{"compound": "HMnSe2", "space_group": "Cmcm", "method": "DFT-PBEsol", "calculated band gap [eV]": 0.00}
{"compound": "CaWO3", "space_group": "Pm-3m", "method": "DFT-r2SCAN", "calculated band gap [eV]": 0.00}
{"compound": "NaLaTi2O6", "space_group": "P4/mmm", "system": "on the lattice of NaLaZr2O6", "method": "LAK", "calculated band gap [eV]": 2.09}
{"compound": "stannite Cu2HgGeS4", "system": "+2.25% uniaxial strain along [110]", "experiment": "unstrained Cu2HgGeS4 (high-temperature orthorhombic, Pmn21): band gap = 1.6 eV", "method": "DFT-PBEsol", "calculated band gap [eV]": 0.00}